Si(001) 2×1 surface without co-adsorbates, reaction GeH3* → GeH2* + H* (decomposition of an adsorbed fragment; the group's H moves to a surface Si atom that is bonded to its site, and its Ge atom bonds to a surface Si atom that is bonded to its site) at neighbouring atoms of two dimers in one row (Si-GeH3 and Si-H), lateral cell area of 2.36 nm² by HSE06-D3(BJ)//r2SCAN+rVV10 (remark: not checked against measurements; a state with two lone dangling bonds may have a lower, spin-polarized form; the path was followed in a higher electronic state) => reaction energy, E(products) − E(reactants) -0.30 eV
*MoI3 → *MoI2 + *I over Mo(111) by RPBE//rev-vdW-DF2 (remark: this method puts whole depositions too far uphill) => reaction energy E_rxn, non-interacting separate adsorbates -0.07 eV
reaction Ti(CH3CH(CH3)OH)(CH3CH(CH3)O)(NH2)* → Ti(CH3CH(CH3)O)(NH2)* + CH3CH(CH3)OH* on N/Ti-terminated TiN(100) by rev-vdW-DF2 (remark: this method puts whole depositions too far uphill) => reaction energy E_rxn, non-interacting separate adsorbates 0.06 eV
Ru (0001), bare, reaction Ru(EtCp)(dmpd) → C14H19Ru* + H* (by C-H scission; Ru(EtCp)(dmpd) = (2,4-dimethylpentadienyl)(ethylcyclopentadienyl)ruthenium) at a full inhibitor layer of butanethiol (bound by BuSH → C4H9S* + ½ H2; 5.7 per nm²), less one molecule per cell,, slab cell with a surface area of 1.57 nm² by r2SCAN+rVV10 (remark: not checked against measurements) => ΔE, separated reactants → adsorbed products 1.39 eV
Ir(CH2CHCH2)* -> Ir(CH2CCH2)* + H* on IrSi(011) with Si termination, in the b < a < c setting by r2SCAN+rVV10//rev-vdW-DF2 (remark: this method puts whole depositions too far uphill) => reaction energy E_rxn, non-interacting separate adsorbates 0.65 eV
reaction Ta(N(CH3)2)5(NH)* → Ta(N(CH3)2)4(NH)* + N(CH3)2* on N-terminated ε-TaN(10-11) by r2SCAN+rVV10//rev-vdW-DF2 (remark: this method puts whole depositions too far uphill) => reaction energy E_rxn, non-interacting separate adsorbates -2.79 eV
the reaction CH2CCH* → CH2C* + CH* on Ir(111) by RPBE//rev-vdW-DF2 (remark: not checked against measurements) => reaction energy E_rxn, non-interacting separate adsorbates -0.63 eV
the reaction Al(CH3)Cl* → AlCl* + CH3* on Al-terminated Al3Ti(110) by rev-vdW-DF2 (remark: this method puts whole depositions too far uphill) => reaction energy E_rxn, non-interacting separate adsorbates 0.51 eV
the reaction (MeCp)* → cyclo[C(CH2)CHCHCHCH]* + H* on Rh(211) by RPBE//rev-vdW-DF2 (remark: not checked against measurements) => reaction energy E_rxn, non-interacting separate adsorbates 0.00 eV
model SiOCH: methylated a-SiO2, 2.8 Si-CH3 nm⁻², 1.4 OH nm⁻², reaction O-H* + SiH2I2 → O-SiH2I* + HI, slab cell with a surface area of 1.45 nm² by HSE06-D3(BJ)//r2SCAN+rVV10 (remark: not checked against measurements; one patch of a glass that a learned potential made; the slab may have a lower form) => ΔE, separated reactants → adsorbed products -0.85 eV, reaction energy between isolated reactants and isolated products -0.60 eV, product desorption energy 0.25 eV
elementary step *Al(CH3CH(CH2)CH3)2 → *Al(CH3CH(CH2)CH3) + *CH3CH(CH2)CH3 over the Al–Co-terminated CoAl (110) facet by optB88-vdW//rev-vdW-DF2 (remark: this method puts whole depositions too far uphill) => reaction energy E_rxn, non-interacting separate adsorbates -0.13 eV
bond-breaking step that turns adsorbed CH3NC into adsorbed CH2NC plus hydrogen adatom on Co/Si-terminated CoSi(100) by rev-vdW-DF2 (remark: not checked against measurements) => reaction energy E_rxn, non-interacting separate adsorbates 0.58 eV
amorphous Si-O-C network in which 9% of the atoms are C and none are H (model stoichiometry Si42C10O64), reaction Si-O + HF → Si-F + H-O of one molecule with one Si-O bond, one site chosen for a low-lying TS, d(Si–O) = 1.67 Å, ∠Si–O–Si = 133°, 4 O on the attacked Si, 2 Si on the leaving O by PBE0-D3(BJ) on r2SCAN+rVV10 geometries (remark: the same calculation in r2SCAN+rVV10 missed its lab check on reaction energies; the glass is a bond-switching model) => energy of reaction from the separated gas molecule and glass, negative when energetically favored -1.86 eV
reaction CuI* + Zn* → ZnI* + Cu* on Cu(111) by optB88-vdW//rev-vdW-DF2 (remark: this method puts whole depositions too far uphill) => reaction energy E_rxn, non-interacting separate adsorbates 0.18 eV
amorphous HfO2 surface with an OH density of 6.7 nm⁻², reaction C4H10N* + H2O → BuNH2 + OH* at a full inhibitor layer of butylamine (bound by BuNH2 + OH* → C4H10N* + H2O; 4.2 per nm²), slab cell with a surface area of 1.19 nm² by ωB97M-V//r2SCAN+rVV10 (remark: r2SCAN+rVV10 missed its lab check on layers' densities and losses; one patch of a glass that a learned potential made) => ΔE, separated reactants → adsorbed products -0.74 eV, reaction energy between isolated reactants and isolated products 0.00 eV, product desorption energy 0.74 eV
elementary step SiHCl3* → SiHCl2* + Cl* over the silicon-terminated (021) facet of C49-phase TiSi2 (axis convention a < c < b) by RPBE//rev-vdW-DF2 (remark: not checked against measurements) => reaction energy E_rxn, non-interacting separate adsorbates -0.69 eV
amorphous Si2N2O with 1.7 NH2, 3.4 OH and 3.4 NH per nm², reaction OH* + BuSH → SBu* + H2O (BuSH = butanethiol), 1.18 nm² cell by r2SCAN+rVV10 (remark: not checked against measurements; its edge-sharing tetrahedra may be unusually reactive; one patch of a glass that a learned potential made; the slab has a lower form) => ΔE, separated reactants → adsorbed products -0.36 eV, reaction energy between isolated reactants and isolated products 0.33 eV, product desorption energy 0.69 eV
Ag(111) bearing 3.5 terrace Br per nm², etch step *AgBr + *Br → AgBr2(g) (the Ag is an adatom, and takes Br from the terrace), A = 1.15 nm² per surface cell by rev-vdW-DF2//r2SCAN+rVV10 (remark: not checked against measurements; another form of the site takes a further ligand with no barrier; its electronic state is in doubt; the open-shell product is less sure) => reaction energy to the separated products 2.89 eV
surface reaction PF(ads) → F(ads) + P(ads) on Co(0001) by r2SCAN+rVV10//rev-vdW-DF2 (remark: not checked against measurements) => reaction energy E_rxn, non-interacting separate adsorbates -0.49 eV
organosilicate glass (SiCOH) with one methyl group to each Si (modelled as Si22C22O33H66), reaction Si-CH3 + H2O → Si-OH + CH4 of one molecule with one Si-CH3 bond, at one 1.84 Å bond picked as typical, with the attacked Si bonded to 3 O and 1 C, and the leaving C to 3 H and 1 Si at angles of 109°, 112° and 112° to the bond by r2SCAN on r2SCAN+rVV10 geometries (remark: the same calculation in r2SCAN+rVV10 missed its lab check on reaction energies; the glass is a bond-switching model) => reaction energy (relative to the gas-phase molecule and pristine glass, by-product in the gas phase, negative if exothermic) -1.28 eV
otherwise bare Si0.5Ge0.5(001)-2×1, reaction H* + H* → H2(g) (recombinative desorption) at neighbouring atoms of two dimers in one row (Si-H and Si-H), lateral cell area of 2.46 nm² by RPBE//r2SCAN+rVV10 (remark: not checked against measurements; one random arrangement of the alloy) => reaction energy to the separated products 1.40 eV, energy change of reaction up to the adsorbed products 1.44 eV, E_des of the gaseous product -0.04 eV
the reaction RuH* + H* → Ru* + H2* on Al-terminated RuAl(100) by optB88-vdW//rev-vdW-DF2 (remark: this method puts whole depositions too far uphill) => reaction energy E_rxn, non-interacting separate adsorbates 0.58 eV
reaction hfac* → CF3CCHC(CF3)O* + O* on Al-terminated θ-CuAl2(001), hfac: hexafluoroacetylacetonate by r2SCAN+rVV10//rev-vdW-DF2 (remark: not checked against measurements; the surface itself rearranges) => reaction energy E_rxn, non-interacting separate adsorbates -1.44 eV
m-ZrO2(-111) hydroxylated with 4.5 bridging OH nm⁻², reaction O-H* + RuCpEt(CO)2 → O-RuEt(CO)2* + CpH (RuCpEt(CO)2 = dicarbonyl(cyclopentadienyl)(ethyl)ruthenium), slab cell with a surface area of 1.33 nm² by HSE06-D3(BJ)//r2SCAN+rVV10 (remark: not checked against measurements) => ΔE, separated reactants → adsorbed products 0.10 eV, reaction energy between isolated reactants and isolated products 1.11 eV, overall reaction energy, separated reactants to separated products (annealed surface) 0.50 eV, product desorption energy 1.01 eV
the reaction CH2NH* → CH2* + NH* on Si-terminated PtSi(011) (axes b < a < c) by RPBE//rev-vdW-DF2 (remark: not checked against measurements; the surface itself rearranges) => reaction energy E_rxn, non-interacting separate adsorbates 0.90 eV
CH2C(CH)NC(CH3)NC(CH2)CH2 dissociation into CH2C(CH2)NC(CH3)NCCH2 and CH on the Ni-terminated (100) surface of δ-Ni2Si (lattice axes b < a < c) by optB88-vdW//rev-vdW-DF2 (remark: not checked against measurements) => reaction energy E_rxn, non-interacting separate adsorbates 0.73 eV
H-covered Ge(001)-2×1, reaction H* + H* → H2(g) (recombinative desorption) at neighbouring atoms of two dimers in one row (Ge-H and Ge-H), 2.56 nm² cell by RPBE//r2SCAN+rVV10 (remark: not checked against measurements) => reaction energy to the separated products 1.08 eV, energy change of reaction up to the adsorbed products 1.30 eV, E_des of the gaseous product -0.22 eV
non-crystalline La2Si2O7, reaction Si-O + H2O → Si-OH + H-O of one molecule with one Si-O bond, at one 1.59 Å bond chosen for a low-energy saddle point, where the Si under attack has 4 O neighbours and the leaving O has 1 Si and 2 La, its other bonds lying at 105° and 141° to this one by PBE0-D3(BJ) on r2SCAN+rVV10 geometries (remark: the same calculation in r2SCAN+rVV10 missed its lab check on reaction energies; a learned potential made the glass; other bonds change too; the search is unsure in glasses with a metal; the attacked bond doesn't fully break) => energy of reaction from the separated gas molecule and glass, negative when energetically favored -0.30 eV
reaction Ti(C6H6)2* → Ti(cyclo[CCHCHCHCHCH])(C6H6)* + H* on Si-terminated TiSi(210) (axes b < c < a) by optB88-vdW//rev-vdW-DF2 (remark: this method puts whole depositions too far uphill) => reaction energy E_rxn, non-interacting separate adsorbates -0.49 eV
reaction Al(C2H5)2* + TaI5* → Al(C2H5)2I* + TaI4* on the Al-terminated Al3Ta(110) surface by rev-vdW-DF2 (remark: this method puts whole depositions too far uphill) => reaction energy E_rxn, non-interacting separate adsorbates -1.66 eV
the reaction Si(CH3)2(OC(CH3)(CHC(CH3)(O)))* → acac* + Si(CH3)2* on Ni(111), acac: acetylacetonate by RPBE//rev-vdW-DF2 (remark: not checked against measurements) => reaction energy E_rxn, non-interacting separate adsorbates 0.15 eV
amorphous TiO2 surface with an OH density of 4.1 nm⁻², reaction butanal → butanal* (bound by its C and its O), slab cell with a surface area of 1.46 nm² by HSE06-D3(BJ)//r2SCAN+rVV10 (remark: not checked against measurements; one patch of a glass that a learned potential made) => ΔE, separated reactants → adsorbed products -0.80 eV